Simulation summary

L12 LaPd₃ (Pm3̄m), ε_biax = -1% in the (001) plane by PET-MAD-S 1.6 (machine-learned potential) => total energy per atom referenced to zero strain 2.034 meV/atom, ⟨σ_∥⟩ (tension positive) -1.789 GPa
Mg2AsI (R3m), -1.5% biaxial strain in the (0001) plane by GGA-PBEsol => total energy per atom referenced to zero strain 3.784 meV/atom, ⟨σ_∥⟩ (tension positive) -1.312 GPa
triclinic HfTi₅N₆ (P1̄), ε_biax = -1.2% in the (100) plane by MACE-MPA-0 (machine-learned potential) => total energy per atom referenced to zero strain 5.418 meV/atom, ⟨σ_∥⟩ (tension positive) -7.480 GPa
cubic Si₃C₅ (P4̄3m), ε_biax = -0.75% in the (001) plane by PBE+D3 => total energy per atom referenced to zero strain 1.719 meV/atom, ⟨σ_∥⟩ (tension positive) -4.049 GPa